DD-r2SCAN run on monoclinic zirconia (space group P2₁/c), oxygen divacancy, lowest-energy configuration for each charge state (remark: its two charges lie on unlike sites or axes; not checked against measurements) finished: (+/0) thermodynamic transition level above the valence band edge = 4.55 eV, pressure coefficient of the energy separation from the VBM up to the (+1/0) level = 10 meV/GPa, pressure derivative of the (+1/0) level depth below the conduction-band minimum = -8 meV/GPa
optB88-vdW//r2SCAN+rVV10 run on amorphous Al2O3 with 7.2 OH per nm², reaction C6H6O3P* + H* → PhPO3H2 at a full inhibitor layer of phenylphosphonic acid (bound by PhPO3H2 + OH* → PC6H6O3* + H2O; 3.6 per nm²), 1.11 nm² cell (remark: r2SCAN+rVV10 missed its lab check on layers' densities and losses; one patch of a glass that a learned potential made; other bonds change too; the slab has a lower form) finished: reaction energy with products adsorbed = 1.50 eV, reaction energy with products at infinite separation = 4.19 eV, E_des of the gaseous product = 2.69 eV